First-principles data

| crystal | symmetry | case | functional | result |
|---|---|---|---|---|
| tetragonal Ga3Au4MgCa2 | No. 115 | point defect Li_Au (site 1 of 3), 1/16 substitution | LDA | density of states within about 0.4 eV of the Fermi level 0.470 states/eV per atom |
| tetragonal Cu2RhMg | No. 123 | - | OFR2 | density of states within about 0.4 eV of the Fermi level 0.527 states/eV per atom |
| triclinic Al4PtPd9 | No. 1 | dopants on nearby sites | HSE | density of states within about 0.4 eV of the Fermi level 0.262 states/eV per atom |
| tetragonal Ni2PtCo | No. 139 | point defect Cu_Co, 1/8 substitution | GGA-PBEsol | density of states within about 0.4 eV of the Fermi level 1.303 states/eV per atom; spin polarisation near the Fermi level -55.21 %; net spin moment of the cell 25.34 μB; largest spin moment on one atom 1.859 μB |
| trigonal Ga2TaSr3O9 | No. 164 | point defect Si_Ga, 1/4 substitution | r2SCAN+SOC | density of states within about 0.4 eV of the Fermi level 0.318 states/eV per atom |
| Mg2Pd5Al | Pbam | Cd substituting for Mg, 1 in 8 | GGA-PBEsol | density of states within about 0.4 eV of the Fermi level 0.253 states/eV per atom |
| orthorhombic VMoSr4O8 | No. 65 | point defect Sr_i^×, 28 atoms per supercell | HSE | density of states within about 0.4 eV of the Fermi level 0.005 states/eV per atom; net spin moment of the cell 8 μB; largest spin moment on one atom 1.571 μB |
| cubic AgAuYCa | No. 216 | point defect Va_Ca^×, 32 atoms per supercell | SCAN+rVV10 | density of states within about 0.4 eV of the Fermi level 0.648 states/eV per atom |
| triclinic Mo2Sc2B3 | No. 2 | - | r²SCAN | density of states within about 0.4 eV of the Fermi level 0.445 states/eV per atom |
| tetragonal InWTi2 | No. 123 | - | r2SCAN+SOC | density of states within about 0.4 eV of the Fermi level 0.606 states/eV per atom |
| hexagonal strontium hexaferrite (SrFe12O19) | No. 194 | point defect Va_O^× (site 5 of 5), 64 atoms per supercell | GGA-PBEsol | density of states within about 0.4 eV of the Fermi level 0.755 states/eV per atom; spin polarisation near the Fermi level -72.41 %; net spin moment of the cell 49.95 μB; largest spin moment on one atom 3.227 μB |
| trigonal Sn3Cu8Sc | No. 156 | point defect H_i^×, 36 atoms per supercell | HSE | density of states within about 0.4 eV of the Fermi level 0.267 states/eV per atom |